At the r2SCAN+U level, La₂CrSbO₇ [Imma] shows a closest Sb–O contact distance of 1.99 Å, a closest Cr–O contact distance of 2.05 Å and a closest La–O contact distance of 2.27 Å.
According to r2SCAN meta-GGA, HoY4N5 [I4/mmm] has a closest Ho–N contact distance of 2.43 Å and a closest Y–N contact distance of 2.43 Å.